Calculations on the initial uptake of Mo(CO)6 after the inhibitor butanoic acid (100 Pa; a full layer wherever it stays) on bare Mo(110) versus amorphous SiO2 with 4.1 OH per nm² (precursor at 10 Pa) with transition-state theory on optB88-vdW//r2SCAN+rVV10 (no better than guessing on published processes) (remark: r2SCAN+rVV10 missed its lab check on sticking probabilities; first steps on ideal surfaces, not a film's selectivity; one patch of a glass that a learned potential made; the slab has a lower form; this approach missed its lab check on selectivity; uptake on Mo(110) is rough; uptake on SiO2 is rough) yield a log10 of the uptake rate on Mo(110) over that on SiO2 (150 °C) of -16.1.